compound; case; functional; remark; result
pristine W(110); "reaction Hf(NMe2)4 → C8H23HfN4* + H* (by C-H scission; Hf(NMe2)4 = tetrakis(dimethylamido)hafnium) at a full inhibitor layer of butyltrihydroxysilane (bound by Si(nBu)(OH)3 → SiC4H11O3* + ½ H2; 5.4 per nm²), 1.48 nm² cell, gas at 10 Pa"; transition-state theory on optB88-vdW//r2SCAN+rVV10; "not checked against measurements; from a constrained structure, not a true saddle; includes a rearrangement of the surface; other bonds change too; the final products' energy is unknown; the inhibitors move aside, over an unknown barrier; with estimated vibrations"; "log10 of the net rate per site in s⁻¹ at 150 °C, ignoring competing reactions -99.2; log10 of the net rate per site in s⁻¹ at 250 °C, ignoring competing reactions -81.5; log10 of the net rate per site in s⁻¹ at 350 °C, ignoring competing reactions -69.5"
amorphous HfO2 with 6.7 OH per nm²; "reaction CHO2* + H2O → HCOOH + OH* at a full inhibitor layer of HCOOH (bound by HCOOH + OH* → CHO2* + H2O; 6.7 per nm²), 1.19 nm² cell"; HSE06-D3(BJ)//r2SCAN+rVV10; "r2SCAN+rVV10 missed its lab check on layers' densities and losses; one patch of a glass that a learned potential made"; "energy of the adsorbed products relative to the separated reactants -0.24 eV; reaction energy including product desorption, relative to the separated reactants 0.40 eV; by-product desorption energy 0.65 eV"
OH-terminated disordered RuO2 layer on Ru(0001) at 3.8 OH/nm², modelling native ruthenium oxide; "reaction MoCl5 → MoCl4* + Cl* at a full inhibitor layer of butanethiol (bound by BuSH + OH* → C4H9S* + H2O; 3.8 per nm²), less one molecule per cell,, 1.57 nm² cell"; rev-vdW-DF2//r2SCAN+rVV10; "not checked against measurements; from a constrained structure, not a true saddle; its electronic state is in doubt; one patch of a glass that a learned potential made; the reference layer relaxed to a lower form; the top may be a constrained point on the way into the layer"; "transition-state level, with the zero of energy at the separated reactants -0.69 eV; inhibitor-induced shift in transition-state energy (inhibited minus uninhibited surface, each at its best site) 1.06 eV"
pristine Cu(111); "reaction C4H11O3Si* + H2 → Si(nBu)(OH)3 + H* at a full inhibitor layer of butyltrihydroxysilane (bound by Si(nBu)(OH)3 → SiC4H11O3* + ½ H2; 5.4 per nm²), 1.48 nm² cell"; RPBE//r2SCAN+rVV10; "r2SCAN+rVV10 missed its lab check on layers' densities and losses; other bonds change too; the reference surface relaxed to a lower form"; "reaction energy including product desorption, relative to the separated reactants -1.65 eV; by-product desorption energy -2.22 eV"
bare cubic TaN(100), distorted; reaction Ru(EtCp)(NC4H4) → Ru(EtCp)* + NC4H4* (Ru(EtCp)(NC4H4) = (ethylcyclopentadienyl)(pyrrolyl)ruthenium), 1.54 nm² cell; r2SCAN+rVV10; "not checked against measurements; a structure isn't fully relaxed; the ideal slab's distortion is peculiar to this cell"; energy of the adsorbed products relative to the separated reactants -3.65 eV
a-WO3 with 4.1 OH/nm² (W native oxide model); "reaction O-H* + MoO2Cl2 → O-MoO2Cl* + HCl at a full inhibitor layer of butylphosphonic acid (bound by BuPO3H2 + OH* → PC4H10O3* + H2O; 1.4 per nm²), 1.46 nm² cell, gas at 10 Pa"; transition-state theory on ωB97M-V//r2SCAN+rVV10; "not checked against measurements; an unconfirmed saddle; one patch of a glass that a learned potential made; with estimated vibrations"; "log10 of the net rate per site in s⁻¹ at 250 °C, ignoring competing reactions -0.2; log10 of the net rate per site in s⁻¹ at 400 °C, ignoring competing reactions -0.4; log10 of the net rate per site in s⁻¹ at 550 °C, ignoring competing reactions -0.5"
pristine Ru(0001); "reaction 2 SiC4H11O3* → SiC4H12O3* + C4H9 + SiHO3* at a full inhibitor layer of butyltrihydroxysilane (bound by Si(nBu)(OH)3 → SiC4H11O3* + ½ H2; 5.1 per nm²), 1.57 nm² cell"; r2SCAN+rVV10; this method missed its lab check on layers' densities and losses; activation energy 2.64 eV
TiN(100) (clean surface); "reaction [C8H18O3P]* + Mo(CO)6 → [C8H18O3P]Mo(CO)5* + CO at a full inhibitor layer of octylphosphonic acid (bound by OctPO3H2 → PC8H18O3* + ½ H2; 5.0 per nm²), less one molecule per cell,, 1.78 nm² cell, gas at 10 Pa"; transition-state theory on r2SCAN+rVV10; "not checked against measurements; from a constrained structure, not a true saddle; with estimated vibrations"; "Arrhenius E_a of the reaction from the adsorbed state at 250 °C 3.56 eV; lg(A/s⁻¹) for the forward reaction of the adsorbed reactant, T = 250 °C 10.6; log10 of the forward rate constant from the adsorbed state (s⁻¹) at 250 °C -23.7; log10 of the fraction of impinging molecules that react at 250 °C -35.5"
β-Mo2N-type W2N(001), tetragonal, bare; inhibitor layer of (dimethylamino)trimethylsilane (bound by SiMe3(NMe2) → SiC5H14N* + ½ H2), 1.46 nm² cell; RPBE//r2SCAN+rVV10; "r2SCAN+rVV10 missed its lab check on layers' densities and losses; its electronic state is in doubt; the slab has a lower form"; coverage at saturation, defined by site exhaustion or by further molecules gaining over 1.3 eV less than the first 2.0 molecules per nm²
Si(100)-(2×1):H with one H per dimer atom; 2.36 nm² cell; HSE06-D3(BJ)//r2SCAN+rVV10; -; "energy of the highest occupied electronic state of the slab with respect to the vacuum level -5.63 eV; E_LUMO of the slab relative to E_vac -3.21 eV"
pristine Mo(110); "reaction MoF6 → MoF5* + F* at a full inhibitor layer of butylphosphonic acid (bound by BuPO3H2 → PC4H10O3* + ½ H2; 5.9 per nm²), 1.54 nm² cell, gas at 10 Pa"; transition-state theory on r2SCAN+rVV10; "not checked against measurements; a structure isn't fully relaxed; each molecule is taken to wait as the bound ion; from a constrained structure, not a true saddle; its electronic state is in doubt; the adsorbed precursor is ionized, so this holds only at about one per cell; the inhibitors move aside, over an unknown barrier; with estimated vibrations"; "lg(A/s⁻¹) for the forward reaction of the adsorbed reactant, T = 400 °C 12.3; log10 of the forward rate constant from the adsorbed state (s⁻¹) at 400 °C -28.9"
dried amorphous SiO2, with strained, exposed Si and 1.4 free OH per nm²; "reaction O-H* + HfCl4 → O-HfCl3* + HCl at a full inhibitor layer of (dimethylamino)trimethylsilane (bound by SiMe3(NMe2) → SiC3H9* + C2H6N*; 0.7 per nm²), 1.45 nm² cell, gas at 10 Pa"; transition-state theory on HSE06-D3(BJ)//r2SCAN+rVV10; "not checked against measurements; one patch of a glass that a learned potential made; the slab has a lower form; with estimated vibrations"; "log10 of the net rate per site in s⁻¹ at 150 °C, ignoring competing reactions 4.0; log10 of the net rate per site in s⁻¹ at 250 °C, ignoring competing reactions 3.5; log10 of the net rate per site in s⁻¹ at 350 °C, ignoring competing reactions 3.0"
bare Co(0001); trimethoxy(propyl)silane adsorbed, 1.47 nm² cell; transition-state theory on r2SCAN+rVV10; -; "activation energy of non-dissociative desorption at 250 °C (Arrhenius) 1.42 eV; log10 of the pre-exponential factor for molecular desorption in s⁻¹ at 250 °C 19.9; log10[k_des,mol (s⁻¹)] at 150 °C 2.9; log10[k_des,mol (s⁻¹)] at 250 °C 6.2; log10[k_des,mol (s⁻¹)] at 350 °C 8.4; log10[k_des,mol (s⁻¹)] at 450 °C 9.9"
bare TiC(100); "reaction [C4H9S]* + Ru(tmm)(CO)3 → [C4H9S]Ru(tmm)(CO)2* + CO (Ru(tmm)(CO)3 = tricarbonyl(trimethylenemethane)ruthenium) at a full inhibitor layer of butanethiol (bound by BuSH → C4H9S* + H*; 2.5 per nm²), 1.21 nm² cell"; optB88-vdW//r2SCAN+rVV10; not checked against measurements; "energy of the adsorbed products relative to the separated reactants -0.70 eV; reaction energy including product desorption, relative to the separated reactants 0.10 eV"
Ge(100)-(2×1):H with one H per dimer atom; tetrakis(dimethylamido)hafnium adsorbed, 1.28 nm² cell, gas at 10 Pa; transition-state theory on HSE06-D3(BJ)//r2SCAN+rVV10; not checked against measurements; log10 θ_mol,eq (fractional, non-reactive) at 250 °C -7.7
bare β-Mo2N(001); MoCl5 adsorbed, 1.44 nm² cell; transition-state theory on optB88-vdW//r2SCAN+rVV10; "not checked against measurements; its electronic state is in doubt; r2SCAN+rVV10's magnetism here may be an artefact; the slab has a lower form"; "activation energy of non-dissociative desorption at 250 °C (Arrhenius) 6.31 eV; log10[k_des,mol (s⁻¹)] at 150 °C -55.8; log10[k_des,mol (s⁻¹)] at 250 °C -41.4; log10[k_des,mol (s⁻¹)] at 350 °C -31.7; log10[k_des,mol (s⁻¹)] at 450 °C -24.7"
adsorbate-free (010) face of NiSi (Miller indices referred to the Pnma cell with b shortest); "reaction Hf(NMe2)4 → C8H23HfN4* + H* (by C-H scission; Hf(NMe2)4 = tetrakis(dimethylamido)hafnium) at a full inhibitor layer of aniline (bound by aniline → C6H6N* + H*; 2.7 per nm²), less one molecule per cell,, 1.13 nm² cell"; r2SCAN+rVV10; "an unconfirmed saddle; the slab has a lower form"; "length of the reacting C–H bond in the transition-state structure 1.63 Å; length of the reacting H–Ni bond in the transition-state structure 1.51 Å; length of the reacting C–Si bond in the transition-state structure 2.57 Å"
non-crystalline Si3N4 with areal densities of 4.3 F and 4.3 NH per square nanometre; reaction N-H* + Ru(EtCp)2 → N-Ru(EtCp)* + EtCpH (Ru(EtCp)2 = bis(ethylcyclopentadienyl)ruthenium), 1.16 nm² cell; optB88-vdW//r2SCAN+rVV10; "r2SCAN+rVV10 missed its lab check on barriers; its edge-sharing tetrahedra may be unusually reactive; one patch of a glass that a learned potential made; the slab has a lower form"; transition-state level, with the zero of energy at the separated reactants 1.37 eV
2×1 reconstruction of the Si0.5Ge0.5 (100) surface terminated with one hydrogen per dimerized atom; reaction Si-H* + PH2(tBu) → Si-PH(tBu)* + H2 (PH2(tBu) = (tert-butyl)phosphine), 1.22 nm² cell, gas at 10 Pa; transition-state theory on optB88-vdW//r2SCAN+rVV10; "r2SCAN+rVV10 missed its lab check on sticking probabilities; one random arrangement of the alloy; with estimated vibrations"; "log10 of the net rate per site in s⁻¹ at 150 °C, ignoring competing reactions -16.6; log10 of the net rate per site in s⁻¹ at 250 °C, ignoring competing reactions -13.4; log10 of the net rate per site in s⁻¹ at 350 °C, ignoring competing reactions -11.2; log10 of the net rate per site in s⁻¹ at 450 °C, ignoring competing reactions -9.7"
pristine Ir(111); bis(cyclopentadienyl)ruthenium adsorbed, 1.02 nm² cell; r2SCAN+rVV10; "crowded by its periodic images; the adsorbed molecule has a nearly broken bond"; "Δμ per cell on adsorption (positive for positive end outward) 0.96 e Å; ΔWF upon adsorption -1.71 eV; ZPVE contribution to the adsorption energy -0.03 eV; adsorption entropy ΔS_ads at 250 °C and 1 bar, harmonic approximation -197 J/(mol K)"
pristine Pt(111); "reaction Ru(tmm)(CO)3 → C7H5O3Ru* + H* (by C-H scission; Ru(tmm)(CO)3 = tricarbonyl(trimethylenemethane)ruthenium) at a full inhibitor layer of 3-hexyne (bound by hexyne → C6H9* + ½ H2; 3.0 per nm²), less one molecule per cell,, 1.67 nm² cell, gas at 10 Pa"; transition-state theory on rev-vdW-DF2//r2SCAN+rVV10; "not checked against measurements; with estimated vibrations"; "Arrhenius E_a of the reaction from the adsorbed state at 250 °C 0.44 eV; log10 of the forward rate constant from the adsorbed state (s⁻¹) at 250 °C 8.9; log10(k_−1/s⁻¹) for the reverse step at 250 °C 9.1; log10 of the fraction of impinging molecules that react at 250 °C -9.2"
bare Ru(0001) versus 4H-SiC(0001), with one H on each top Si atom; initial uptake of (1-ethyl-1,4-cyclohexadiene)(ethylbenzene)ruthenium with no inhibitor, precursor at 10 Pa; transition-state theory on rev-vdW-DF2//r2SCAN+rVV10 (no better than guessing on published processes); "this method missed its lab check on sticking probabilities; first steps on ideal surfaces, not a film's selectivity; this approach missed its lab check on selectivity; uptake on H-terminated SiC may be too low; uptake on Ru(0001) may be too high"; "log10 uptake-rate selectivity of Ru(0001) over H-terminated SiC at 150 °C 18.1; log10 uptake-rate selectivity of Ru(0001) over H-terminated SiC at 250 °C 15.4; log10 uptake-rate selectivity of Ru(0001) over H-terminated SiC at 350 °C 13.6"
Cu2O(100) with 5.6 bridging OH per nm² (a model of copper's native oxide), carrying the product of O-H* + CoCp2 → O-Co(C5H5)* + CpH; reaction Co(C5H5)* + H2 → CoH(C5H5)* + H* (with that H on an atom that held the fragment), 1.43 nm² cell; r2SCAN+rVV10; "not checked against measurements; a bond of the adsorbed molecule is much longer than in the gas; a spin crossing wasn't calculated; the precursor's own reaction is doubtful"; energy barrier with respect to the adsorbed state 0.76 eV
amorphous Al2O3 at 7.2 OH per nm² with surface O-MoOF3* formed via O-H* + MoOF4 → O-MoOF3* + HF; reaction MoOF3* + H2 → MoHOF2* + HF, 1.11 nm² cell, gas at 10 Pa; transition-state theory on r2SCAN+rVV10; "not checked against measurements; a lower path may exist; one patch of a glass that a learned potential made; the slab has a lower form"; "Arrhenius E_a of the reaction from the adsorbed state at 250 °C 1.34 eV; lg(A/s⁻¹) for the forward reaction of the adsorbed reactant, T = 250 °C 10.6; log10 of the forward rate constant from the adsorbed state (s⁻¹) at 250 °C -2.3; log10(k_−1/s⁻¹) for the reverse step at 250 °C 11.4; log10 of the fraction of impinging molecules that react at 250 °C -15.4"
wurtzite CoO(0001) with 5.7 bridging OH per nm² (a model of cobalt's native oxide), carrying the product of Ru(tmm)(CO)3 → C7H5O3Ru* + H* (by C-H scission, and then H2O leaves to the gas, taking the surface's OH with it); reaction Ru(CO)3(C4H5)* + H2 → Ru(CO)2(C4H5)(H2)* + CO, 1.40 nm² cell, gas at 10 Pa; transition-state theory on r2SCAN+rVV10; "not checked against measurements; a lower path may exist; the precursor's own reaction is doubtful"; "log10 of the net rate per site in s⁻¹ at 150 °C, ignoring competing reactions -16.4; log10 of the net rate per site in s⁻¹ at 250 °C, ignoring competing reactions -12.7; log10 of the net rate per site in s⁻¹ at 350 °C, ignoring competing reactions -10.2; log10 of the net rate per site in s⁻¹ at 450 °C, ignoring competing reactions -8.3"
chlorine-terminated silicon (100) (2×1, one chlorine per dimer atom) compared to amorphous SiO2 with 4.1 OH groups per square nanometer; initial uptake of tetrakis(ethylmethylamido)hafnium with no inhibitor, precursor at 10 Pa; transition-state theory on HSE06-D3(BJ)//r2SCAN+rVV10 (no better than guessing on published processes); "r2SCAN+rVV10 missed its lab check on sticking probabilities; first steps on ideal surfaces, not a film's selectivity; one patch of a glass that a learned potential made; the limits are for a further step that takes 1 s or no time; the slab has a lower form; this approach missed its lab check on selectivity; uptake on Cl-terminated Si is rough; uptake on SiO2 may be too high"; "lower bound on log10 of the uptake rate on chlorine-terminated silicon relative to SiO2 at 150 °C -40.7; lower bound on log10 of the uptake rate on chlorine-terminated silicon relative to SiO2 at 250 °C -37.4; lower bound on log10 of the uptake rate on chlorine-terminated silicon relative to SiO2 at 350 °C -35.2; upper limit of the log10 uptake rate ratio, Cl-terminated Si vs. SiO2, at 150 °C -17.7; upper limit of the log10 uptake rate ratio, Cl-terminated Si vs. SiO2, at 250 °C -16.1; upper limit of the log10 uptake rate ratio, Cl-terminated Si vs. SiO2, at 350 °C -14.9"